r²SCAN predicts that Sc2BiS (Pmmn, #59) has a near-Fermi-level density of states (DOS, window half-width ≈ 0.4 eV) of 0.500 states/eV per atom.